[r2SCAN+rVV10] trigonal Te (10-10)/rhombohedral Sb2Te2Se (0001) stack: W_sep = 0.242 J m-2, closest atomic contact across the interface = 3.46 Å
[r2SCAN+rVV10] Pm-3m Ca3BiN(110) on Fm-3m SrF2(110), fit 2: W_sep = 0.619 J m-2, closest atomic contact across the interface = 2.27 Å, potential step due to the interface dipole = 0.809 eV
[r2SCAN+rVV10] C2/c PrNbO4(22-1) on Fd-3m Ge(111): W_sep = 1.25 J m-2, closest atomic contact across the interface = 1.87 Å, potential step due to the interface dipole = -1.43 eV
[r2SCAN+rVV10] trigonal Ta2C (10-10)/orthorhombic LaLuO3 (111) stack (remark: this method failed a lab check: work of separation): W_sep = 2.30 J m-2
[HSE06 + SOC] InAs0.375P0.625/In0.75Al0.25As0.5P0.5 on In0.75Al0.25As(001): conduction band discontinuity ΔEc (positive if higher in In0.75Al0.25As0.5P0.5) = 0.266 eV, valence band discontinuity ΔEv (positive if higher in InAs0.375P0.625) = 0.0342 eV, calculated band gap Eg of InAs0.375P0.625 = 0.910 eV, calculated band gap Eg of In0.75Al0.25As0.5P0.5 = 1.21 eV
[r2SCAN+rVV10] orthorhombic CaSnO3 (010)/cubic SrN2O6 (100) stack: W_sep = 0.792 J m-2, closest atomic contact across the interface = 2.24 Å, potential step due to the interface dipole = -0.760 eV
[r²SCAN] La3Ga8 (#71): total magnetic moment per atom = 0.00 μ_B/atom
[r2SCAN+rVV10] Pm-3m YZn(100) on I-4 Cu2ZnSnSe4(001) (remark: this method failed a lab check: work of separation): W_sep = 3.05 J m-2
[r2SCAN+rVV10] rhombohedral Sb (#166): work of adhesion to the MgO(001) surface from r2SCAN with the rVV10 van der Waals correction = 0.31 J m-2, r2SCAN+rVV10 interface energy with MgO(001) = 1.25 J m-2
[r2SCAN+rVV10] Pm-3m NiAl(110) on F-43m BAs(110): closest atomic contact across the interface = 2.12 Å, potential step due to the interface dipole = -0.0460 eV
[r2SCAN+rVV10 with HSE06 band edges] Pa-3 SrN2O6(110) on I-42d CuGaS2(110): valence band discontinuity ΔEv (positive if higher in SrN2O6) = -4.15 eV, conduction band discontinuity ΔEc (positive if higher in SrN2O6) = -0.552 eV
[r2SCAN+rVV10] P-6m2 WC(11-20) on Pmc21 ScAlN2(100) [wurtzite (11-20)]: closest atomic contact across the interface = 1.50 Å, potential step due to the interface dipole = 1.05 eV
[r2SCAN+rVV10 with HSE06 band edges] cubic Fe3Si (111) on a rhombohedral NaYS2 (0001) substrate, fit 2 (remark: this method failed a lab check: a barrier's change between two metals on one substrate): n-SBH = 0.305 eV, p-SBH = 2.88 eV
[r2SCAN+rVV10] orthorhombic LaOS (110)/hexagonal GaS (0001) stack: W_sep = 0.359 J m-2, closest atomic contact across the interface = 3.18 Å, potential step due to the interface dipole = -0.372 eV
[r2SCAN+rVV10 with HSE06 band edges] cubic TiN (100) on a cubic YNiBi (100) substrate (remark: this method failed a lab check: a barrier's change between two metals on one substrate): n-SBH = 0.153 eV, p-SBH = 0.0661 eV
[r2SCAN+rVV10] cubic Na (111)/orthorhombic CaNb2O4 (010) stack: closest atomic contact across the interface = 2.20 Å, potential step due to the interface dipole = 0.319 eV